We ran RPBE-D3//r²SCAN+rVV10 on HNMe2 adsorbed on Si(111), with one CH3 on each top Si atom (coverage 0.87 per nm², intact) (remark: not checked against measurements) and found that its adsorption energy (negative if bound) is -0.26 eV.
When Hf(MeCp)2Me(OMe) adsorbed on amorphous SiO2 with 4.1 OH per nm² (coverage 0.69 per nm², intact) is calculated with RPBE-D3//r²SCAN+rVV10 (remark: the same calculation in r2SCAN+rVV10 missed its lab check; one small patch, and a learned potential made the glass; the surface is metastable, as it has a lower form), the adsorption energy (negative if bound) is -1.34 eV.
When HBr adsorbed on Mo(110) with an I precoverage of 6.2 nm⁻² (1.12 nm² cell) is calculated with r²SCAN+rVV10//rev-vdW-DF2 (remark: the same calculation in rev-vdW-DF2 missed its lab check on clean surfaces), the adsorption energy (negative if bound) is -0.27 eV and the change in adsorption energy from the clean surface (positive if weaker) is 0.31 eV.
When HfCp2Cl2 adsorbed on hydroxylated monoclinic HfO2(-111), with 2.3 terminal OH and 2.3 bridging OH per nm² (coverage 0.76 per nm², intact) is calculated with rev-vdW-DF2//r²SCAN+rVV10 (remark: not checked against measurements), the adsorption energy (negative if bound) is -1.32 eV.
When amorphous Al2O3 bearing 7.2 OH per nm², with adsorbed SiHCl3 (coverage 0.90 per nm², intact) is calculated with ωB97M-V//r²SCAN+rVV10 (remark: not checked against measurements; one small patch, and a learned potential made the glass; the surface is metastable, as it has a lower form; at best metastable, as a reacted form is lower in r2SCAN+rVV10; a bond of the surface opens), the adsorption energy (negative if bound) is -1.08 eV.
We ran rev-vdW-DF2 on cyclo-CH2CH2CH2CHCH adsorbed on Ru(0001) (remark: this method missed its lab check) and found that its adsorption energy (negative if bound) is -1.54 eV and its formation energy (against CH4(g) and H2(g)) is 3.27 eV.
We ran rev-vdW-DF2 on AlI3 adsorbed on Al/Ni-terminated NiAl(110) (remark: this method missed its lab check) and found that its adsorption energy (negative if bound) is -2.06 eV and its formation energy (against Al(s), HI(g) and H2(g)) is -4.77 eV.
When octafluorocyclobutane adsorbed on bare rutile TiO2(110) (coverage 0.87 per nm², intact) is calculated with RPBE-D3//r²SCAN+rVV10 (remark: not checked against measurements; depends on the slab's thickness), the adsorption energy (negative if bound) is -0.27 eV.